[vdW-DF-cx] wurtzite GaN (P63mc), (10-10) surface, 11.0 Å film (remark: doubtful: it includes the strain energy of another functional's geometry): surface energy = 1.99 J/m2
[PET-OMAD-S (machine-learned potential)] HfZrN2 (P-6m2), (11-20) surface, 7.9 Å film: surface energy = 2.53 J/m2
[MEAM (force field)] CoCu (P-6m2), (11-20) surface, 7.5 Å film: surface energy = 1.69 J/m2
[DFT (PBEsol)] wurtzite AlSb (11-20) surface, film 6.5 angstroms in thickness: surface energy = 0.60 J/m2